TiAl3-type Pd₃Ta
functional: r2SCAN
crystallographic density D_x: 13.68 g/cc
energy relative to competing phases: -53 meV per atom
energy of cohesion: 5.55 eV atom⁻¹
N(E_F): 0.33 per eV per atom

Sc₉Ba₁₇Li₉KSi₁₈ [Pmm2]
functional: r2SCAN+rVV10
crystallographic density D_x: 3.70 g/cc
energy relative to competing phases: 22 meV per atom
energy of cohesion: 3.82 eV atom⁻¹
N(E_F): 0.31 per eV per atom

NbTa₂N₃ [Cmcm]
functional: r2SCAN
crystallographic density D_x: 12.95 g/cc
energy of cohesion: 7.39 eV atom⁻¹
N(E_F): 0.15 per eV per atom

Bi₃SnIn₁₀Ni₁₂ [R3m]
functional: r2SCAN
crystallographic density D_x: 8.68 g/cc
energy relative to competing phases: 27 meV per atom
energy of cohesion: 3.62 eV atom⁻¹
N(E_F): 0.51 per eV per atom